{"compound": "anatase TiO2(001) following replacement of oxygen by bromine on the bare surface, 5.5 O/nm² removed and 2 Br added per O", "system": "in-plane supercell area: 1.28 nm2", "method": "r2SCAN+rVV10", "remark": "a rebuilt layer, which a real surface needn't reach; from a provisional projection; the starting surface has a lower form", "average ICOHP per intact Ti–O backbond prior to modification, for raised surface Ti coordinated to 3 added Br [eV]": -6.04, "mean ICOHP per surviving Ti–O back bond on the modified surface (lifted surface Ti bonded to 3 of the added Br atoms) [eV]": -6.27}
{"compound": "originally adsorbate-free amorphous InGaZnO4 following an uptake of 12.0 HBr per nm²", "system": "in-plane supercell area: 1.16 nm2", "method": "r2SCAN+rVV10", "remark": "a rebuilt layer, which a real surface needn't reach; from a provisional projection; one patch of a glass that a learned potential made", "average Zn-O back-bond ICOHP before surface modification (bonds that stay intact, surface Zn that receives 1 added Br) [eV]": -2.26, "final-state average ICOHP of the unbroken back bonds to O of surface Zn atoms having 1 added Br neighbors [eV]": -1.13}
{"compound": "rearranged, initially bare monoclinic ZrO2(001) surface in which 2.8 O atoms per nm² have each been replaced by 2 Cl", "system": "in-plane supercell area: 1.07 nm2", "method": "r2SCAN+rVV10", "remark": "a rebuilt layer, which a real surface needn't reach; from a provisional projection", "average Zr-O back-bond ICOHP before surface modification (bonds that stay intact, surface Zr that receives 2 added Cl) [eV]": -4.42, "final-state average ICOHP of the unbroken back bonds to O of surface Zr atoms having 2 added Cl neighbors [eV]": -4.60}
{"compound": "chlorine-modified α-quartz SiO2(0001), obtained from the bare siloxane-terminated surface by replacing 4.9 O/nm² with 2 Cl apiece", "system": "in-plane supercell area: 1.44 nm2", "method": "r2SCAN+rVV10", "remark": "a rebuilt layer, which a real surface needn't reach; from a provisional projection", "average Si-O back-bond ICOHP before surface modification (bonds that stay intact, surface Si that receives 1 added Cl) [eV]": -9.09, "final-state average ICOHP of the unbroken back bonds to O of surface Si atoms having 1 added Cl neighbors [eV]": -8.88}
{"compound": "initially bare tetragonal SrTiO3(001), SrO-ended, after replacing 2.5 O per nm² by 2 Cl each", "system": "1.21 nm² cell", "method": "r2SCAN+rVV10", "remark": "a rebuilt layer, which a real surface needn't reach; from a provisional projection", "average ICOHP per intact Sr–O backbond prior to modification, for raised surface Sr coordinated to 4 added Cl [eV]": -0.73, "mean ICOHP per surviving Sr–O back bond on the modified surface (lifted surface Sr bonded to 4 of the added Cl atoms) [eV]": -1.07}